r2SCAN meta-GGA gives a (100)-oriented surface of BaAuSn (Imm2, No. 44) (9.9 Å film) a surface energy of 0.7 J/m2.
DFT (PBEsol) gives a (10$\bar{1}$0)-oriented surface of ZrTiSn (P$\bar{6}$2m, No. 189) (12.9 Å film) a surface energy of 2.1 J/m2.
DFT-LDA gives a (100)-oriented surface of ZrCoSi (P4/nmm, No. 129) (13.0 Å film) (remark: doubtful: it includes the strain energy of another functional's geometry) a surface energy of 2.6 J/m2.
HSE06 hybrid DFT gives a (110)-oriented surface of MnP-type PdSn (8.3 Å film) (remark: doubtful: it includes the strain energy of another functional's geometry) a surface energy of 1.2 J/m2.